DFT results

cubic perovskite GeTiO<sub>3</sub> was studied in WC (remark: doubtful), where its m<sub>e</sub>* equals 0.28 m_e.
Within AM05, Pb3ZrTi2O9 (Cmmm) is found to have a m<sub>e</sub>* of 0.68 m_e.
Within GGA-PBE, tetragonal Cd<sub>2</sub>MgSSe<sub>2</sub> (I-4m2) is found to have a m<sub>e</sub>* of 0.13 m_e.
Within GGA-PBE, tetragonal potassium lanthanum zirconium oxide KLaZr<sub>2</sub>O<sub>6</sub> (I-42m) (ε<sub>biax</sub> = +4.5% in the (100) plane, all other strains zero) is found to have a m<sub>e</sub>* of 2.50 m_e.
Within TPSS, NaCl-type LiBr (at 1.5 GPa) is found to have a m<sub>e</sub>* of 0.34 m_e.
beta-SbO<sub>2</sub> (C2/c) (ε = +1.6% along [001], all other strain components zero) was studied in GGA-PBEsol, where its m<sub>e</sub>* equals 0.80 m_e.
rhombohedral NaAgClBr (R3m) was studied in GGA-PBEsol, where its m<sub>e</sub>* equals 0.29 m_e.
Within r²SCAN, orthorhombic Zn<sub>2</sub>Cd<sub>4</sub>SeTe<sub>5</sub> (Pmm2) ((010) biaxial strain, ε = +2.4%) is found to have a m<sub>e</sub>* of 0.09 m_e.
2H-WTe2 (P63/mmc) was studied in r2SCAN+rVV10, where its m<sub>e</sub>* equals 0.44 m_e.
AlNbO4 (P-4m2) was studied in GGA-PBEsol (remark: doubtful), where its m<sub>e</sub>* equals 0.68 m_e.
Mg2ZnO3 (C2/m) (-2% biaxial strain in the (001) plane) was studied in GGA-PBEsol, where its m<sub>e</sub>* equals 0.31 m_e.
Within rev-vdW-DF2, ScGe2SbS5 (P3m1) (remark: doubtful) is found to have a m<sub>e</sub>* of 0.78 m_e.
Within GGA-PBE, cubic perovskite AlBiO<sub>3</sub> (at 5 GPa) is found to have a m<sub>e</sub>* of 0.20 m_e.
Within r²SCAN, TlBiSe2 (R-3m) is found to have a m<sub>e</sub>* of 0.13 m_e.
NaLiS2 (P63/mmc) (+2.25% biaxial strain in the (0001) plane) was studied in LDA, where its m<sub>e</sub>* equals 0.38 m_e.
Within GGA-PBE, MgZnO2 (P-4m2) is found to have a m<sub>e</sub>* of 0.26 m_e.